Computed values

- FeCoF4 [#65], -0.8% uniaxial strain along [010]: SCAN net spin moment 0.17 μB/atom
- FeNiBAs [#6], at 6 GPa: GGA-PBEsol net spin moment 0.15 μB/atom
- Co2NiSn2S2 [C2/m]: GGA-PBE net spin moment 0.23 μB/atom
- MnWSb2 [#164], at 6 GPa: LAK net spin moment 0.73 μB/atom
- EuSnN2 [#156], -0.8% biaxial strain in the (0001) plane: GGA-PBEsol net spin moment 1.65 μB/atom
- Ni [Fm-3m]: GGA-PBEsol net spin moment 0.67 μB/atom [lab value: saturation moment per atom 0.6 μB (bulk value)]
- Cd2V3NiO8 [P-1]: PBE+U net spin moment 0.50 μB/atom
- Nd2MnO4 [I4/mmm]: GGA-PBE net spin moment 1.31 μB/atom